Simulation summary

[r2SCAN meta-GGA] CV2 (P-3m1, trigonal), -1% (11-20) biaxial strain: cell length a = 2.860 angstrom, c-axis lattice parameter = 4.456 angstrom, mass density = 5.947 g/cm³, average nearest-neighbor distance = 2.001 angstrom, shortest C–X distance (X in the first shell) = 2.001 angstrom, longest C–neighbour distance in the first coordination sphere = 2.016 angstrom [measured: unstrained CV2 (Mo2C type, P-3m1): density 5.75 g/cm³ (x-ray); unstrained CV2 (Mo2C type, pseudohexagonal, P-3m1): a = 2.906, c = 4.597 Å]
[r2SCAN meta-GGA] Ga5PAs4 (Imm2, orthorhombic), +1.5% (001) biaxial strain: cell length a = 4.038 angstrom, b lattice parameter = 20.18 angstrom, c-axis lattice parameter = 5.544 angstrom, mass density = 4.994 g/cm³, average nearest-neighbor distance = 2.430 angstrom, shortest P–X distance (X in the first shell) = 2.380 angstrom
[r2SCAN meta-GGA] Ca6SnSiO2 (P4/mmm, tetragonal), -1.2% (110) biaxial strain: cell length a = 6.723 angstrom, c-axis lattice parameter = 4.706 angstrom, mass density = 3.274 g/cm³, average nearest-neighbor distance = 2.557 angstrom, shortest Si–X distance (X in the first shell) = 3.289 angstrom, longest Si–neighbour distance in the first coordination sphere = 3.361 angstrom
[r2SCAN meta-GGA] Mo5Fe3Ni2 (Cm), at 10 GPa: cell length a = 10.07 angstrom, b lattice parameter = 2.509 angstrom, c-axis lattice parameter = 10.35 angstrom, mass density = 9.744 g/cm³, average nearest-neighbor distance = 2.490 angstrom, mean bond length between the Fe site and its 12 nearest neighbours = 2.634 angstrom
[r2SCAN meta-GGA] V12GeAs3 (Fm-3, cubic): cell length a = 9.436 angstrom, mass density = 7.183 g/cm³, average nearest-neighbor distance = 2.419 angstrom
[r2SCAN meta-GGA] calcium hydride (CaH2) (P42/mnm, tetragonal): cell length a = 5.081 angstrom, c-axis lattice parameter = 3.654 angstrom, mass density = 1.482 g/cm³, average nearest-neighbor distance = 2.241 angstrom, shortest distance between calcium and a neighbouring atom = 2.241 angstrom [measured: CaH2 (orthorhombic, Pnma): density 1.902 g/cm³]
[r2SCAN meta-GGA] Na5BiO5 (C2/m): cell length a = 10.83 angstrom, b lattice parameter = 4.526 angstrom, c-axis lattice parameter = 6.496 angstrom, mass density = 4.448 g/cm³, average nearest-neighbor distance = 2.206 angstrom, interaxial angle β in the conventional cell = 108.6 deg
[r2SCAN meta-GGA] Ta2MoWN2 (P21/m, monoclinic): cell length a = 6.167 angstrom, b lattice parameter = 3.083 angstrom, c-axis lattice parameter = 7.848 angstrom, mass density = 14.90 g/cm³, average nearest-neighbor distance = 2.197 angstrom, interaxial angle β in the conventional cell = 90.00 deg
[r2SCAN meta-GGA] AgPtB (P-3m1, trigonal), uniaxial strain ∥ [11-20]: -1%: cell length a = 2.972 angstrom, c-axis lattice parameter = 21.36 angstrom, mass density = 12.87 g/cm³, average nearest-neighbor distance = 2.229 angstrom, shortest Pt–X distance (X in the first shell) = 2.157 angstrom, longest Pt–neighbour distance in the first coordination sphere = 2.202 angstrom
[r2SCAN meta-GGA] PdCuAuIn (Pmmm, orthorhombic), at 4.5 GPa: cell length a = 3.821 angstrom, b lattice parameter = 3.949 angstrom, c-axis lattice parameter = 4.136 angstrom, mass density = 12.82 g/cm³, average nearest-neighbor distance = 2.747 angstrom, shortest Pd–X distance (X in the first shell) = 2.747 angstrom
[r2SCAN meta-GGA] Cu6Hf2TaAs6 (P-31m, trigonal): cell length a = 6.727 angstrom, c-axis lattice parameter = 6.379 angstrom, mass density = 9.091 g/cm³, average nearest-neighbor distance = 2.455 angstrom, shortest As–X distance (X in the first shell) = 2.390 angstrom, longest As–neighbour distance in the first coordination sphere = 2.730 angstrom
[r2SCAN meta-GGA] IrCo2RuSi4 (Pmmm, orthorhombic), at 10 GPa: cell length a = 3.216 angstrom, b lattice parameter = 3.753 angstrom, c-axis lattice parameter = 7.516 angstrom, mass density = 9.580 g/cm³, average nearest-neighbor distance = 2.459 angstrom, shortest Si–X distance (X in the first shell) = 2.453 angstrom